{"compound": "ScIrCoSn", "space_group": "No. 216", "system": "(110) surface, 8.9 Å thick layer", "method": "SevenNet-l3i5 (machine-learned potential)", "γ_surf [J/m²]": 1.12}
{"compound": "Sn2Te5", "space_group": "No. 12", "system": "(100) surface, 17.5 Å thick layer", "method": "optB86b-vdW", "remark": "doubtful: it includes the strain energy of another functional's geometry", "γ_surf [J/m²]": 0.21}